Compound & Case & Functional & Remark & Result \\
\hline
antiferroelectric orthorhombic (Pbca) ZrO$_2$ doped with nitrogen at 3.12% of the anion sites and compensated by vacancies at 1.56% of the oxygen sites & pseudomorphic to the polar phase's (111) plane biaxially strained by +2%, adopting its own minimum-energy orientation, Zr$_{32}$O$_{61}$N$_2$ cell & r2SCAN+rVV10 & - & effective coordination number (ECN) of Zr 6.7; d$_{mean}$(Zr), bond length 2.163 Å; effective coordination number (ECN) of O 3.4; d$_{mean}$(O), bond length 2.162 Å; effective coordination number (ECN) of N 3.8; d$_{mean}$(N), bond length 2.141 Å \\
polar o-phase (Pca21) ZrO$_2$ containing uncompensated O vacancies at a site concentration of 1.56% & pseudomorphic to the polar phase's (001) plane biaxially strained by -2%, adopting its own minimum-energy orientation, Zr$_{32}$O$_{63}$ cell & r2SCAN+rVV10 & - & effective coordination number (ECN) of Zr 6.6; d$_{mean}$(Zr), bond length 2.145 Å; effective coordination number (ECN) of O 3.4; d$_{mean}$(O), bond length 2.143 Å \\
BaZrO$_3$ (perovskite, 8 f.u.) with 1 Mg-for-Zr and 1 W-for-Zr substitutions & lowest-energy configuration in the search, zero-stress geometry, symmetry C2/m & r2SCAN+rVV10 & not checked against measurements; its symmetry isn't settled & ECN of Zr 5.9; maximum zirconium offset with respect to its site in the ideal structure 0.00 Å; average bond length at the W sites 1.934 Å; smallest nearest-neighbor distance around W 1.896 Å; ECN of W 6; maximum tungsten offset with respect to its site in the ideal structure 0.00 Å \\
8-formula-unit perovskite SrZrO$_3$ cell containing 2 Er in place of Zr and 1 vacant O site & min-energy config. found, stress = 0, SG Pm & r2SCAN+rVV10 & not checked against measurements & ECN of Zr 6; maximum zirconium offset with respect to its site in the ideal structure 0.04 Å; average bond length at the Er sites 2.143 Å; smallest nearest-neighbor distance around Er 2.034 Å; ECN of Er 4.9; maximum erbium offset with respect to its site in the ideal structure 0.13 Å \\